Computed values

- single Au adatom at an A step (with a square microfacet) of Zn(0001): r2SCAN+rVV10 (remark: this method missed its lab check on barriers; probably depends on the cell's size) activation energy for step descent via the exchange mechanism, starting at the upper edge 0.019 eV, Ehrlich–Schwoebel barrier for exchange (step-descent saddle energy minus terrace saddle energy) -0.183 eV